Computed values

Formula; Case; Theory; Remark; E_TS(covered) − E_TS(clean), both relative to the gas phase [eV]
the reaction Rh(acac)(CO)2* → Rh(CH3C(O)CHC(CH2)O)(CO)2* + H* on Rh(111) precovered with 10.2 O per nm²; 1.57 nm² cell, acac: acetylacetonate; rev-vdW-DF2; "this method missed its lab check on clean surfaces' barriers; it binds differently on the clean surface"; 3.36
reaction MoH2Cp2* → MoH2(cyclo[CCHCHCHCH])(Cp)* + H* on Si-terminated tetragonal MoSi2(112) precovered with 15.7 Si per nm²; slab cell with a surface area of 1.65 nm²; r2SCAN+rVV10//rev-vdW-DF2; "the same calculation in rev-vdW-DF2 missed its lab check on clean surfaces' barriers; the barrier may be far too high, as the path may not begin at the reactant's lowest pose; the surface itself rearranges; the layer rearranges into a lower form than its reference; the search may have missed a lower arrangement of the layer; the layer is metastable; the clean surface's value is doubtful; it binds differently on the clean surface"; 0.42
reaction Ir(C2H4)2(Cp)* → Ir(cyclo[CCHCHCHCH])(C2H4)2* + H* on Ir(211) precovered with 5.5 H per nm²; slab cell with a surface area of 1.82 nm²; r2SCAN+rVV10//rev-vdW-DF2; "the same calculation in rev-vdW-DF2 missed its lab check on clean surfaces' barriers; the clean surface's value is doubtful; it binds differently on the clean surface"; 1.37
elementary step Mo(C6H6)* → Mo* + C6H6* over the (110) facet of molybdenum with oxygen preadsorbed at 10.7 atoms nm⁻²; slab cell with a surface area of 1.12 nm²; optB88-vdW//rev-vdW-DF2; "the same calculation in rev-vdW-DF2 missed its lab check on clean surfaces' barriers; the layer has a lower arrangement that the search missed; the clean surface was searched harder than the layer; only an estimate, as no saddle converged; it binds differently on the clean surface"; 2.19
reaction Al(acac)* → Al* + acac* on Al-terminated θ-CuAl2(001) precovered with 10.9 O per nm²; 1.46 nm² cell, acac: acetylacetonate; RPBE//rev-vdW-DF2; "the layer has a lower arrangement that the search missed; the saddle has no imaginary mode on a rigid slab; the surface itself rearranges; counts from the reactant's rearranged layer; the top may be too high, as its layer is in a higher form than the reactant's; may include a further rebuilding of the surface; the barrier may be too low, as DFT didn't follow the whole path"; 0.72
reaction RuCp2* → Ru(Cp)* + (Cp)* on Ru(0001) precovered with 10.1 O per nm²; slab cell with a surface area of 1.59 nm²; r2SCAN+rVV10//rev-vdW-DF2; "the same calculation in rev-vdW-DF2 missed its lab check on clean surfaces' barriers; DFT didn't follow the whole path; it binds differently on the clean surface; the clean surface's value is doubtful"; 1.06
the reaction Co(PF3)* → Co* + PF3* on Co/Si-terminated CoSi(100) precovered with 15.4 Si per nm²; 1.17 nm² cell; RPBE//rev-vdW-DF2; "the barrier may be too high, as the path starts above the reactants' lowest state; the surface itself rearranges"; -0.33
fragmentation of surface-bound RuCl(CO) into RuCl and CO adsorbates on Al-terminated RuAl(100) after preadsorption of 5.6 × 10¹⁴ C atoms/cm²; slab cell with a surface area of 1.07 nm²; rev-vdW-DF2; "this method missed its lab check on clean surfaces' barriers; the barrier may be too high, as the path starts above the reactants' lowest state; the surface itself rearranges; the layer rearranges into a higher form than its reference, and a lower one may exist; the barrier may be too low, as DFT didn't follow the whole path"; -0.24
reaction Ni(CO)4* → Ni(CO)3* + CO* on Ni/Si-terminated NiSi(111) precovered with 2.6 H per nm²; slab cell with a surface area of 1.16 nm²; rev-vdW-DF2; "this method missed its lab check on clean surfaces' barriers; only an estimate, as no saddle converged; the clean surface's value is doubtful"; 0.11
reaction Al(C2H5)3* → Al(C2H5)2* + C2H5* on Al/Ni-terminated NiAl(110) precovered with 6.4 CO per nm²; slab cell with a surface area of 0.94 nm²; RPBE//rev-vdW-DF2; "the saddle has no imaginary mode on a rigid slab; it binds differently on the clean surface"; 1.47
reaction Si3H8* → SiH3SiH2* + SiH3* on Si-terminated C54-TiSi2(111) precovered with 8.8 Si per nm²; slab cell with a surface area of 1.36 nm²; RPBE//rev-vdW-DF2; it binds differently on the clean surface; 0.66